DFT results

Sr2ZnO2Br2 [#12]; PBEsol; mean atomic volume: 21.3 Å3/atom